According to DFT-PBEsol, AlB$_{3}$SbAs$_{3}$ (No. 6) has a reciprocal of the direction-averaged inverse hole effective mass of 0.279 m_e, a G$_{Hill}$ of 79.86 GPa, a polycrystalline Young's modulus (Hill) of 191.6 GPa, a ν$_{H}$ of 0.199 and a Vickers hardness H$_{V}$ from an empirical formula of 12.06 GPa.
According to vdW-DF-cx, YLuGa$_{2}$Te$_{6}$ (No. 8) has a reciprocal of the direction-averaged inverse hole effective mass of 0.316 m_e.
According to SOGGA11, Ca$_{3}$In$_{2}$As$_{4}$ (No. 12) has a reciprocal of the direction-averaged inverse hole effective mass of 0.305 m_e.
At the mTASK level, Pb5SnS4Se2 (P-3m1) (remark: doubtful) shows a reciprocal of the direction-averaged inverse hole effective mass of 0.158 m_e.